formula  space group  case  measured  functional  calculated band-gap energy [eV]
GeSi3  Cmcm  -  -  PBE0@PBE  1.57
HgZn5S6  P3m1  in the Cd5HgS6 lattice  -  GGA-PBEsol  0.51
GeO2  C2/c  -  GeO2 (amorphous): optical gap 5.6 eV (absorption edge, fused glass)  LDA  3.88
MgCdWGeO6  R3  -  -  mBJ  2.07